DFT results

Ag2CuIn4 (No. 12), (100)-oriented surface, 11.9 Å film; HSE03; average DOS within approximately ±0.2 eV of the Fermi level 0.313 states/eV per atom
Fe2Si (No. 164), Pb on the Si site, 1 in 12; PBEsol; average DOS within approximately ±0.4 eV of the Fermi level 0.739 states/eV per atom; electron spin polarization in an energy window around E_F 19.03 %; total spin moment m_s of the cell 24.47 μB; largest single-site spin moment (m_max) 2.549 μB
In2Al5P3Sb4 (R3m); LDA; G_H 31.59 GPa; Hill-averaged Young's modulus 80.93 GPa; single-crystal elastic constant C11 107.2 GPa; single-crystal elastic constant C12 41.33 GPa; single-crystal elastic constant C13 33.52 GPa
GeBiTe3 (No. 162), sheet, 1 layer; LDA; IP 5.48 eV
CaCrP2O7 (P-1), neutral Ca vacancy, 44-atom cell; PBEsol+DMFT (remark: not the ground state); maximum dynamically screened moment of a d shell in the paramagnetic state 3.926 μB; largest instantaneous d-shell magnetic moment 3.974 μB
Sn5Ge2Si9 (P1), neutral Si vacancy (site 6 of 9), 32-atom cell; HSE06; computed E_LUMO − E_HOMO 0.000 eV
ordered PbSnSe0.5Te1.5 (No. 65); LDA; computed energy gap 0.00 eV
CeOsSi3 (I4mm), (100) surface, 12.5 Å film; r2SCAN+rVV10; average DOS within approximately ±0.2 eV of the Fermi level 0.842 states/eV per atom
NiAlS2 (I-42d), neutral Al-on-Ni antisite, 32-atom cell; r2SCAN; mean radial shift ⟨Δr⟩ of the defect's first neighbours (negative if inward) 0.034 angstrom; largest atomic shift in the host crystal 0.120 angstrom
TaMn4Cd (No. 216); PBEsol; average DOS within approximately ±0.4 eV of the Fermi level 1.192 states/eV per atom; electron spin polarization in an energy window around E_F 32.12 %; largest single-site spin moment (m_max) 0.603 μB
Ru3NiAl4 (No. 139); r2SCAN; average DOS within approximately ±0.4 eV of the Fermi level 0.419 states/eV per atom
PbSe2 (No. 140); HSE06; computed largest energy gap near the Fermi level 0.266 eV; computed E_LUMO − E_HOMO 0.266 eV
VZn7 (No. 225), Mo on the vanadium site, 1 in 4; HSE06 (remark: doubtful: it includes the strain energy of another functional's geometry); substitution energy E_sub -0.09 eV
RuRh3 (No. 194), (0001)-oriented surface, 4.3 Å film; rev-vdW-DF2 (remark: doubtful: it includes the strain energy of another functional's geometry); E_surf 2.49 J m⁻²
TaSi (No. 198), (001)-oriented surface, 7.5 Å film; PET-OMat-S (machine-learned potential); E_surf 2.11 J m⁻²
TiPd4 (I4/m), (001) surface, 3.8 Å film; mBEEF (remark: doubtful: it includes the strain energy of another functional's geometry); E_surf 1.58 J m⁻²
TaWMo2 (No. 44), (010)-oriented surface, 9.0 Å film; r2SCAN; E_surf 3.12 J m⁻²
W2RuIr4Cu (No. 156), (11-20)-oriented surface, 4.1 Å film; HSE06; average DOS within approximately ±0.2 eV of the Fermi level 0.689 states/eV per atom
Fe5GaAl2 (I4/mmm), neutral Al vacancy, 32-atom cell, from the pure elements; PET-OMat-S (machine-learned potential); E_form 2.25 eV
Ca3PdIn3Sn2 (No. 189), (10-10)-oriented surface, 19.6 Å film; PBEsol (remark: doubtful); average DOS within approximately ±0.2 eV of the Fermi level 0.456 states/eV per atom
Sc4PtNi3 (No. 166); r2SCAN; average DOS within approximately ±0.2 eV of the Fermi level 0.638 states/eV per atom
RbAg3Te2 (P-3m1), neutral Ag vacancy, 36-atom cell; r2SCAN; total spin moment m_s of the cell 1 μB; largest single-site spin moment (m_max) 0.272 μB
Mg2Al2Se3Te2 (No. 164), sheet, 1 layer; MACE-MPA-0+D3(BJ) (machine-learned potential); E_f -0.87 eV atom⁻¹
Ag3TeS3 (P21/m); optB88-vdW; E_f -0.08 eV atom⁻¹
Ti2VGe2 (No. 127), (100)-oriented surface, 6.5 Å film; r2SCAN; E_surf 2.18 J m⁻²
ordered CdSe0.6Te0.4 (No. 160), (010)-oriented surface, 4.4 Å film; HSE06; E_surf 0.20 J m⁻²
YNi4ZnSn2 (No. 166), (11-20)-oriented surface, 6.3 Å film; LDA; work function Φ 4.34 eV
wolframite-type NiMoO4, Hf on the Mo site, 1 in 4; PBEsol (remark: not the ground state); total spin moment m_s of the cell 6 μB; largest single-site spin moment (m_max) 1.289 μB
TiRuRhZn (No. 216), (110)-oriented surface, 4.3 Å film; r2SCAN; work function Φ 4.55 eV
HfNiSi2 (No. 129), (100)-oriented surface, 14.6 Å film; HSE06 (remark: doubtful: it includes the strain energy of another functional's geometry); E_surf 2.07 J m⁻²
MnRuBi4 (No. 10); v2-sregTM; average DOS within approximately ±0.4 eV of the Fermi level 0.607 states/eV per atom; electron spin polarization in an energy window around E_F -10.17 %; largest single-site spin moment (m_max) 3.552 μB
Sc3Te4 (Cmmm), neutral Sc vacancy (site 2 of 2), 28-atom cell; HSE06; average DOS within approximately ±0.4 eV of the Fermi level 0.166 states/eV per atom